Simulation summary

| compound | space group | case | functional | result | lab value |
|---|---|---|---|---|---|
| In2Ni4YLa | P-6m2 | - | PET-OMat-S (machine-learned potential) | elastic constant C44 34.77 GPa; Poisson's ratio (Hill average) 0.318; longitudinal speed of sound in a polycrystal 4.079 km/s; transverse speed of sound in a polycrystal 2.108 km/s; elastic Debye temperature 264.2 K | - |
| CdPbTe2 | R-3m | - | LDA | elastic constant C44 27.82 GPa; Poisson's ratio (Hill average) 0.326; longitudinal speed of sound in a polycrystal 3.188 km/s; transverse speed of sound in a polycrystal 1.621 km/s; elastic Debye temperature 176.2 K | - |
| AuNaICl | R3m | - | PBEsol | elastic constant C44 0.58 GPa | - |
| RuPtNi2Ge2 | P4mm | - | PET-OMat-S (machine-learned potential) | elastic constant C44 52.89 GPa; Poisson's ratio (Hill average) 0.382 | - |
| Al4CuIr2Pt | P4mm | - | PET-OMat-S (machine-learned potential) | elastic constant C44 97.58 GPa; Poisson's ratio (Hill average) 0.335 | - |
| chalcopyrite CuGaSe2 | I-42d | at 1 GPa | PET-OMAD-S (machine-learned potential) | elastic constant C44 38.37 GPa; Poisson's ratio (Hill average) 0.332; longitudinal speed of sound in a polycrystal 4.356 km/s; transverse speed of sound in a polycrystal 2.184 km/s; elastic Debye temperature 263.6 K | CuGaSe2 (chalcopyrite, I-42d) at ambient pressure: Debye temperature 262 K (calorimetric, 0 K value, low-temperature specific heat) |
| GaY2Lu3N6 | P-6m2 | - | MACE-MPA-0 (machine-learned potential) | elastic constant C44 84.40 GPa; Poisson's ratio (Hill average) 0.330 | - |
| AlIn2Ca3 | P4/mmm | - | PET-MAD-S 1.6 (machine-learned potential) | elastic constant C44 42.08 GPa; Poisson's ratio (Hill average) 0.238 | - |
| La2Zn3 | P-3m1 | - | PBEsol | elastic constant C44 35.88 GPa; Drude plasma energy (mean over directions) 3.717 eV; Drude plasma energy (in the basal plane) 3.498 eV; resistivity times mean free path, ρλ (mean over directions) 16.53 10⁻¹⁶ Ω m²; resistivity times mean free path, ρλ (in the basal plane) 17.22 10⁻¹⁶ Ω m²; resistivity times mean free path, ρλ (along c) 15.31 10⁻¹⁶ Ω m² | - |
| ZrZnCuIn | F-43m | - | HSE03 | elastic constant C44 50.56 GPa; Poisson's ratio (Hill average) 0.338; longitudinal speed of sound in a polycrystal 4.423 km/s; transverse speed of sound in a polycrystal 2.190 km/s; elastic Debye temperature 282.9 K | - |
| CuAgTi | I4mm | - | SevenNet-l3i5 (machine-learned potential) | elastic constant C44 56.41 GPa; Poisson's ratio (Hill average) 0.402 | - |
| MgGeN2 | R3m | - | PET-MAD-S 1.6 (machine-learned potential) | elastic constant C44 64.62 GPa; Poisson's ratio (Hill average) 0.250; longitudinal speed of sound in a polycrystal 7.497 km/s; transverse speed of sound in a polycrystal 4.328 km/s; elastic Debye temperature 626.0 K | - |
| Nb4C2SiSn | P-6m2 | - | PET-OMAD-S (machine-learned potential) | elastic constant C44 122.6 GPa; Poisson's ratio (Hill average) 0.284; longitudinal speed of sound in a polycrystal 6.174 km/s; transverse speed of sound in a polycrystal 3.390 km/s; elastic Debye temperature 460.0 K | - |
| GaIn5As6 | P31m | - | PET-MAD-S 1.6 (machine-learned potential) | elastic constant C44 23.21 GPa; Poisson's ratio (Hill average) 0.288; Vickers hardness (empirical estimate) 4.223 GPa; longitudinal speed of sound in a polycrystal 4.128 km/s; transverse speed of sound in a polycrystal 2.252 km/s; elastic Debye temperature 247.9 K | - |
| ZnAgAsSe4 | I-4 | - | SevenNet-l3i5 (machine-learned potential) | elastic constant C44 12.62 GPa; Poisson's ratio (Hill average) 0.300; longitudinal speed of sound in a polycrystal 2.707 km/s; transverse speed of sound in a polycrystal 1.448 km/s; elastic Debye temperature 164.0 K | - |
| Zn2NaKP2 | P-3m1 | - | PET-OMat-S (machine-learned potential) | elastic constant C44 15.37 GPa; Poisson's ratio (Hill average) 0.208; longitudinal speed of sound in a polycrystal 4.917 km/s; transverse speed of sound in a polycrystal 2.984 km/s; elastic Debye temperature 346.4 K | - |
| Ag2TiHf | P4mm | - | PET-MAD-S 1.6 (machine-learned potential) | elastic constant C44 82.78 GPa; Poisson's ratio (Hill average) 0.329; longitudinal speed of sound in a polycrystal 4.335 km/s; transverse speed of sound in a polycrystal 2.189 km/s; elastic Debye temperature 277.9 K | - |
| CoRhMnSi | F-43m | - | HISS | elastic constant C44 106.4 GPa; largest spin moment on one atom 3.995 μB; Poisson's ratio (Hill average) 0.283; longitudinal speed of sound in a polycrystal 5.967 km/s; transverse speed of sound in a polycrystal 3.280 km/s; elastic Debye temperature 469.6 K | - |
| AgScSi | P-6m2 | - | MACE-MPA-0 (machine-learned potential) | elastic constant C44 43.16 GPa; Poisson's ratio (Hill average) 0.281; longitudinal speed of sound in a polycrystal 5.187 km/s; transverse speed of sound in a polycrystal 2.863 km/s; elastic Debye temperature 363.1 K | - |
| GaTiB | P-6m2 | - | MACE-MPA-0 (machine-learned potential) | elastic constant C44 129.6 GPa; Poisson's ratio (Hill average) 0.207; longitudinal speed of sound in a polycrystal 7.176 km/s; transverse speed of sound in a polycrystal 4.364 km/s; elastic Debye temperature 622.0 K | - |
| TaTi2ZrN4 | R3m | - | PET-OMAD-S (machine-learned potential) | elastic constant C44 186.5 GPa; Poisson's ratio (Hill average) 0.278; longitudinal speed of sound in a polycrystal 7.208 km/s; transverse speed of sound in a polycrystal 3.996 km/s; elastic Debye temperature 611.1 K | - |
| HgLi2SiSe4 | I-42m | - | PET-OMAD-S (machine-learned potential) | elastic constant C44 12.78 GPa; Poisson's ratio (Hill average) 0.331; longitudinal speed of sound in a polycrystal 3.303 km/s; transverse speed of sound in a polycrystal 1.661 km/s; elastic Debye temperature 193.6 K | - |
| Y2CuIn | Fm-3m | - | PBEsol | elastic constant C44 38.14 GPa; Poisson's ratio (Hill average) 0.314; longitudinal speed of sound in a polycrystal 4.149 km/s; transverse speed of sound in a polycrystal 2.162 km/s; elastic Debye temperature 252.2 K | - |
| Cu2MoTi3 | P-3m1 | - | PET-OMat-S (machine-learned potential) | elastic constant C44 29.95 GPa; Poisson's ratio (Hill average) 0.384; longitudinal speed of sound in a polycrystal 5.199 km/s; transverse speed of sound in a polycrystal 2.253 km/s; elastic Debye temperature 308.1 K | - |
| rocksaline MoMgN2 | - | at a pressure of 6 GPa | PET-OMAD-S (machine-learned potential) | elastic constant C44 198.6 GPa; Poisson's ratio (Hill average) 0.197; longitudinal speed of sound in a polycrystal 9.272 km/s; transverse speed of sound in a polycrystal 5.693 km/s; elastic Debye temperature 887.9 K | - |
| CaBa3Se4 | P4/mmm | - | PET-OMat-S (machine-learned potential) | elastic constant C44 16.38 GPa; Poisson's ratio (Hill average) 0.251; longitudinal speed of sound in a polycrystal 3.815 km/s; transverse speed of sound in a polycrystal 2.200 km/s; elastic Debye temperature 222.3 K | - |
| Mo2TaNb2 | I4/mmm | - | PET-OMat-S (machine-learned potential) | elastic constant C44 39.07 GPa; Poisson's ratio (Hill average) 0.388; longitudinal speed of sound in a polycrystal 5.005 km/s; transverse speed of sound in a polycrystal 2.139 km/s; elastic Debye temperature 278.9 K | - |
| Zn4HgTe5 | I-4 | - | PET-OMAD-S (machine-learned potential) | elastic constant C44 28.16 GPa; highest zone-centre vibration of the computed cell 184.8 cm⁻¹; Poisson's ratio (Hill average) 0.312; longitudinal speed of sound in a polycrystal 3.437 km/s; transverse speed of sound in a polycrystal 1.797 km/s; elastic Debye temperature 194.4 K | - |
| SnGa2Ni2 | P-3m1 | - | PET-OMat-S (machine-learned potential) | elastic constant C44 38.76 GPa; Poisson's ratio (Hill average) 0.325; longitudinal speed of sound in a polycrystal 4.528 km/s; transverse speed of sound in a polycrystal 2.308 km/s; elastic Debye temperature 307.2 K | - |
| InAlBSb3 | P3m1 | - | MACE-MPA-0 (machine-learned potential) | elastic constant C44 19.16 GPa; Poisson's ratio (Hill average) 0.333; Vickers hardness (empirical estimate) 3.042 GPa; longitudinal speed of sound in a polycrystal 3.958 km/s; transverse speed of sound in a polycrystal 1.981 km/s; elastic Debye temperature 218.1 K | - |
| AuCs2H | R-3m | - | PET-MAD-S 1.6 (machine-learned potential) | elastic constant C44 9.67 GPa; Poisson's ratio (Hill average) 0.210; longitudinal speed of sound in a polycrystal 1.934 km/s; transverse speed of sound in a polycrystal 1.172 km/s; elastic Debye temperature 113.3 K | - |